[rVV10] TaMnTe2 [P2_1/c, no. 14], 2D slab, thickness of 2 layers: mean nearest-neighbor separation = 2.540 Å, thickness excluding van der Waals radii = 12.26 Å, mean layer spacing = 7.572 Å
[r2SCAN meta-GGA] Ba4CaAg [P4/mmm, no. 123], (110) surface plane, film 5.8 angstroms in thickness: mean nearest-neighbor separation = 3.663 Å, slab thickness between the outermost nuclei = 3.262 Å, minimum nearest-neighbour distance = 3.276 Å
[r2SCAN meta-GGA] SrIrNiZn [R3m, no. 160], (11-20) surface plane, film 8.4 angstroms in thickness: mean nearest-neighbor separation = 2.528 Å, slab thickness between the outermost nuclei = 6.574 Å, minimum nearest-neighbour distance = 2.326 Å
[r2SCAN meta-GGA] Ti3Nb2Ru5 [P4/mmm, no. 123], (101) surface plane, film 12.0 angstroms in thickness: mean nearest-neighbor separation = 2.576 Å, slab thickness between the outermost nuclei = 11.38 Å, minimum nearest-neighbour distance = 2.421 Å
[r2SCAN meta-GGA] Au7In6Sb2 [P-3m1, no. 164], (10-10) surface plane, film 7.9 angstroms in thickness: mean nearest-neighbor separation = 2.736 Å, slab thickness between the outermost nuclei = 6.823 Å, minimum nearest-neighbour distance = 2.703 Å
[r2SCAN meta-GGA] Ni2Ga2Al [P-3m1, no. 164], (11-20) surface plane, film 8.0 angstroms in thickness: mean nearest-neighbor separation = 2.388 Å, slab thickness between the outermost nuclei = 6.116 Å, minimum nearest-neighbour distance = 2.360 Å
[DFT (PBEsol)] Ta3In, slab cut parallel to the (110) plane, thickness ~7 Å, Cd replacing the outermost In atoms: mean nearest-neighbor separation = 2.782 Å, thickness excluding van der Waals radii = 5.236 Å, shortest interatomic distance between a substituted site and the remainder of the film = 3.012 Å
[r2SCAN meta-GGA] Hf2S [P6_3/mmc, no. 194], (10-11) surface plane, film 11.2 angstroms in thickness: mean nearest-neighbor separation = 2.596 Å, slab thickness between the outermost nuclei = 10.19 Å, minimum nearest-neighbour distance = 2.556 Å
[DFT (PBEsol)] CoPd3 [R-3m, no. 166], (11-20) surface plane, film 6.7 angstroms in thickness: mean nearest-neighbor separation = 2.506 Å, slab thickness between the outermost nuclei = 5.333 Å, minimum nearest-neighbour distance = 2.308 Å
[DFT (PBEsol)] Au3Ag7 [C2/m], (100) surface, 7.9 Å film: mean nearest-neighbor separation = 2.790 Å, slab thickness between the outermost nuclei = 6.779 Å, minimum nearest-neighbour distance = 2.772 Å
[rVV10] MnFeS2 [P-4m2, no. 115], 2D slab, 1L (remark: doubtful): mean nearest-neighbor separation = 2.279 Å, thickness excluding van der Waals radii = 2.608 Å, lattice constant a = 3.739 Å
[HSE06 hybrid DFT] Cs2TiBr5I [I4mm], (100) surface, 7.7 Å film: mean nearest-neighbor separation = 2.804 Å, slab thickness between the outermost nuclei = 7.329 Å, minimum nearest-neighbour distance = 2.451 Å